1. Y2PtAs2 [P63mc]: PBEsol near-Fermi-level density of states (DOS, window half-width ≈ 0.2 eV) 0.120 states/eV per atom